Computed values

Cu1 Hf5 Mn4 [P4/mmm] | r²SCAN | ⟨V_Bader⟩(Hf) 15.6 Å³ | ⟨V_Bader⟩(Mn) 18.0 Å³ | ⟨V_Bader⟩(Cu) 17.9 Å³
La1 Mo1 O6 Sc1 [P312] | r²SCAN | E_form -3.10 eV/atom
Al1 Ge3 K1 O8 [Cm] | r²SCAN | ⟨q_Bader⟩(K) 0.87 e | ⟨q_Bader⟩(Al) 2.59 e | ⟨q_Bader⟩(Ge) 2.54 e | ⟨q_Bader⟩(O) -1.39 e
NaSrPS4 [P21/m] | r2SCAN with spin–orbit coupling | valence-band spin splitting 0.00 meV | spin-splitting parameter α of the valence band 0.00 eV Å | spin splitting ΔCB 0.00 meV | CB spin-splitting coefficient α 0.00 eV Å